rSCAN gives Cs2Cu2HfTe4 (C222) an electron effective mass m* of 0.67 mₑ.
r²SCAN gives PbZn3SSe3 (Pmm2) (+1% uniaxial strain along [010]) an electron effective mass m* of 0.28 mₑ.
r²SCAN+D3(BJ) predicts that InGa7Se7S (P3m1) has an electron effective mass m* of 0.16 mₑ.
r²SCAN predicts that Sr4PbSe5 (I4/mmm) (on the lattice of Sr4PbS5) has an electron effective mass m* of 0.19 mₑ.